DFT results

We ran rev-vdW-DF2 on a 3-layer stack of BN in Ab Ca Ab stacking (sites lettered from the bottom, anions in capitals, in an applied vertical field D/ε0, positive upward, atoms held fixed, steps are vacuum above minus below, without the applied field's own drop) (remark: not checked against measurements) and found that its electrostatic potential step at -2 V/nm is -1257.1 mV, its electrostatic potential step at -1 V/nm is -628.7 mV, its electrostatic potential step at -0.4 V/nm is -251.5 mV, its electrostatic potential step at 0 V/nm is 0.0 mV, its electrostatic potential step at 0.4 V/nm is 251.5 mV and its electrostatic potential step at 1 V/nm is 628.4 mV.
We ran HSE06 on r²SCAN+rVV10 geometries on a parallel-aligned InSe homobilayer with AbbA-BccB stacking order (sites lettered from the bottom, anions in capitals, in an applied vertical field D/ε0, positive upward, atoms held fixed, steps are vacuum above minus below, without the applied field's own drop) (remark: not checked against measurements) and found that its electrostatic potential step at -2 V/nm is -2854.1 mV, its electrostatic potential step at 0 V/nm is 0.3 mV and its electrostatic potential step at 2 V/nm is 2854.6 mV.
When a 4-monolayer MoSe₂ film in the AbA/BcB/CaC/AbA configuration (sites lettered from the bottom, anions in capitals, in an applied vertical field D/ε0, positive upward, atoms held fixed, steps are vacuum above minus below, without the applied field's own drop) is calculated with HSE06 on r²SCAN+rVV10 geometries (remark: not checked against measurements), the electrostatic potential step at -2 V/nm is -4573.8 mV, the electrostatic potential step at 0 V/nm is -143.0 mV and the electrostatic potential step at 2 V/nm is 4287.2 mV.